formula, space group, system, theory, remark, result
gas-phase reaction V(iPr)4 → VH(iPr)3 + propene, -, -, ωB97M(2)//PBE0-D3(BJ), not checked against measurements, reaction enthalpy ΔH_r at T = 298 K 111.6 kJ mol⁻¹
orthorhombic hafnium(IV) oxide, Pca21, Ag_Hf, DD-RSH-CAM, -, ZPL position for electron capture by a center of charge -2 3.62 eV; relaxation energy for electron capture in charge state -2 1.20 eV; mean phonon energy E_ph for capture of an electron by the -2 charge state 69 meV; lower limit on the Huang–Rhys factor for electron capture by a center of charge -2 17.5; classical barrier for nonradiative electron capture in the -2 charge state 1.22 eV; peak photon energy emitted if electron capture by the -2 charge state is radiative 2.42 eV
amorphous In-Ga mixed oxide with a molar In-to-Ga ratio of 1:1, -, "Ga atom (neighbours O at 1.89, 1.89, 1.93 and 1.97 Å; H at 1.65 Å; nearest metal Ga at 3.00 Å; 1.65 Å from the defect) at interstitial H (charge -1; as H on metal; nearest metals Ga at 1.7 Å, Ga at 2.2 Å, In at 2.3 Å, In at 2.9 Å and Ga at 3.1 Å)", r2SCAN meta-GGA, "not checked against measurements; a learned potential made the glass; usually not the lowest form at this charge; includes a lasting rearrangement of the glass; without the cell's charged background, about 0.2 eV higher per unit of positive charge; with the core hole its sign may differ", "Ga 1s binding energy shift in the initial-state approximation, relative to the Ga mean in the pristine film -0.41 eV; Ga 1s binding energy shift in the initial-state approximation, relative to the same atom without the defect -0.33 eV"
gas-phase dissociative ionization e⁻ + InH(OMe) → InH + OCH3⁺ (rearranged) + 2 e⁻, -, -, ωB97M-V//ωB97X-D3(BJ), not checked against measurements, thermodynamic energy threshold E_thr at 0 K 8.93 eV
α-aluminum(III) oxide, R-3c, "O_i–C_Al, charge +2, spin 1/2, about C1 symmetry, nucleus: O with 1 O at 1.40 Å and 3 Al at 1.93 to 2.09 Å, 3.22 Å from the atom with the most spin", PBEsol on HSE06 geometries, -, ¹⁷O hyperfine coupling (A_xx + A_yy + A_zz)/3 -6.10 MHz; ¹⁷O anisotropic HFCC A_aniso (A∥ = A_iso + 2A_aniso) -9.19 MHz; ¹⁷O C_Q -17.1 MHz; spin-up minus spin-down electron count in the atom's Voronoi cell 0.039 electrons
P2* → 2 P* on the Si-terminated (10-12) surface of TaSi2, -, -, harmonic transition-state theory on r²SCAN+rVV10//rev-vdW-DF2, the same calculation in rev-vdW-DF2 missed its lab check on barriers, "log10(k_rev/s⁻¹) at 300 °C, per site at unit coverages 5.6"
InGaZnO4 (amorphous), -, "O atom (of a hydroxyl; neighbours Zn at 2.06 Å (which has 4 O), Zn at 2.07 Å (4 O), In at 2.24 Å (6 O); H at 0.969 Å; 0.97 Å from the defect) at interstitial H (charge -1; as a hydroxyl; nearest metals Zn at 2.6 Å, Zn at 2.7 Å, In at 2.7 Å, In at 2.9 Å and Zn at 3.4 Å)", LAK on r²SCAN geometries, "such values missed their lab check; a learned potential made the glass; it may ionize in a larger cell; metals trap two of the electrons, and in HSE06 such forms are almost never as stable as charge +1", C_Q(¹⁷O) -6.32 MHz; EFG tensor asymmetry 0.25
interstitial O in non-crystalline Ga2O3, -, "at a site where it relaxes in charge state 0 to a peroxide ion, with O–Ga bonds of 1.89 and 2.02 Å on one O and 1.88 and 2.05 Å on the other", HSE06 hybrid DFT, "a learned potential made the glass; not checked against measurements, and a related check on crystals missed; the RPA puts such levels lower in energy; one site in one model", (0/-2) CTL below the CBM 1.72 eV
amorphous Ga-Zn mixed oxide with a molar Ga-to-Zn ratio of 5:1, -, "Ga atom (with a share of the trapped electrons; neighbours O at 1.89, 1.91 and 1.95 Å; nearest metal Ga at 2.48 Å; 3.94 Å from the defect) at interstitial H (charge -1; as a hydroxyl; nearest metals Ga at 2.3 Å, Zn at 2.4 Å, Ga at 2.5 Å, Ga at 2.6 Å and Ga at 2.7 Å)", LAK ΔSCF on r²SCAN geometries, "not checked against measurements; a learned potential made the glass; metals trap two of the electrons, and in HSE06 such forms are almost never as stable as charge +1; includes a lasting rearrangement of the glass; without the cell's charged background, about 0.2 eV higher per unit of positive charge", ΔBE(Ga 2p) relative to the Ga mean in the defect-free film -0.46 eV
"octafluorocyclobutane adsorbed on hydroxylated monoclinic ZrO2(-111), with 4.5 bridging OH per nm²", -, "coverage 0.75 per nm², intact", r²SCAN+rVV10, not checked against measurements, binding energy to the surface (negative if bound) -0.63 eV
the aqueous oxidation of the Si-Si bond of SiH(OH)-SiH2 in the ring SiH(OH)(SiH2)4 (a cluster model of amorphous silicon) by peracetic acid, -, "3 further explicit waters, etchant at 1 mol/L, multistep oxidation", PBE0-D3(BJ)/SMD//B3LYP-D4, this method missed its lab check, "free energy of the pre-reaction complex with respect to the isolated reactants at 25 °C 18.1 kJ mol⁻¹; free energy of the Si–O bond-forming transition state TS1 relative to the isolated reactants at 25 °C 75.9 kJ mol⁻¹; free energy ΔG of the reaction intermediate referenced to infinitely separated reactants (adduct, 25 °C) 61.6 kJ mol⁻¹; Gibbs free energy of TS2 (Si–O bond formation, Si–Si and O–O bond cleavage) relative to the separated reactants at 25 °C 69.1 kJ mol⁻¹; Gibbs free energy of the product complex relative to the separated reactants at 25 °C -489.3 kJ mol⁻¹"
amorphous SiO2 surface with 4.1 OH groups per nm², -, "gain peak (mostly the C-C stretch of CH3 bonded to C) in the infrared difference spectrum (after less before, reacting groups only, field normal to the surface, 20 cm-1 line width) of the step O-H* + Hf(NEtMe)4 → O-Hf(NEtMe)3* + HNEtMe, 1.5 nm² surface cell", r²SCAN+rVV10, "not checked against measurements; one small patch, and a learned potential made the glass; the product may have lower forms", increase in infrared intensity per cell (equivalent single line of the same height) 28 km/mol
amorphous In-Ga-Zn oxide (In:Ga:Zn = 2:2:1), -, "O atom (bonded to 4 In; 2.73 Å from the defect) at interstitial H (charge -1; as a hydroxyl; nearest metals Ga at 2.6 Å, In at 2.6 Å, Ga at 2.6 Å, In at 2.7 Å and Ga at 3.1 Å)", HSE06 on r²SCAN geometries, "such values missed their lab check; a learned potential made the glass; it may ionize in a larger cell; metals trap two of the electrons, and in HSE06 such forms are almost never as stable as charge +1", C_Q(¹⁷O) -2.39 MHz
SiHN(CH3)2* decomposition to SiN(CH3)2* + H* on the Si termination of C49-TiSi2(021) in the a < c < b cell setting, -, -, harmonic transition-state theory on rev-vdW-DF2, this method missed its lab check on barriers, "lg(k_fwd/s⁻¹) at 200 °C 11.1; lg(k_fwd/s⁻¹) at 300 °C 11.8; lg(k_fwd/s⁻¹) at 400 °C 12.2; log10(k_rev/s⁻¹) at 300 °C, per site at unit coverages 7.1"
"atomic H adsorbed on AlN(10-10), with one OH on each top Al and one H on each top N", -, coverage 1.08 per nm², rev-vdW-DF2//r²SCAN+rVV10, "not checked against measurements; the surface is metastable, as it has a lower form", binding energy to the surface (negative if bound) -0.11 eV; E(adsorbate/surface) − E(surface) − ½E(H2) 2.32 eV
gas-phase dissociation SiMe3(OH) → SiMe3 + OH, -, -, CCSD(T)//ωB97X-D3(BJ), not checked against measurements, "bond strength (BDE, 0 K) 5.62 eV"